Calculated properties

formula; symmetry; case; theory; remark; result
dolomite-type SrSn(BO3)2; R-3; -; G0W0@r2SCAN (with r2SCAN's spin-orbit coupling added); -; "computed G0W0+SOC direct band gap 7.44 eV; computed G0W0+SOC direct–fundamental gap difference 0.52 eV"
ZnSe2; P-421m; -; r2SCAN; -; E_form -0.47 eV per atom
double perovskite Ba2CoWO6(111) slab; -; -; r2SCAN; may be polar; surface energy 1.23 J/m2
Hf6N; P-31m; -; r2SCAN; -; compression modulus 133 GPa
Ba2In2O5; Ima2; -; r2SCAN+rVV10; -; compression modulus 107 GPa
Zr3Fe4Si4(010) slab; Immm; -; r2SCAN+rVV10; -; surface energy 2.51 J/m2
Y7V8AsO32(101) slab; I-4; -; r2SCAN; -; surface energy 0.91 J/m2
HgCd4Te5; R3m; carbon interstitial defect (C_i); r2SCAN+rVV10; -; "volume change on inserting one C atom -11.9 Å^3; C-induced change in net cell magnetic moment (one atom added) 0.00 μ_B"